## Cu4As6N12O (I-43m, cubic), at 6 GPa
r2SCAN meta-GGA results
lattice parameter along the a axis: 8.271 Å
mass per unit volume: 5.211 g/cm3
mean nearest-neighbour distance: 1.818 Å
min. N–1NN distance: 1.774 Å
maximum first-shell N–neighbour separation r_max: 1.992 Å
volume strain εV: -4.176 %

## AuTa4 (Fmmm, orthorhombic), -0.8% biaxial strain in the (001) plane
r2SCAN meta-GGA results
lattice parameter along the a axis: 3.419 Å
lattice constant b: 4.532 Å
cell parameter along the c axis: 22.93 Å
mass per unit volume: 17.21 g/cm3
mean nearest-neighbour distance: 2.838 Å
min. Au–1NN distance: 2.838 Å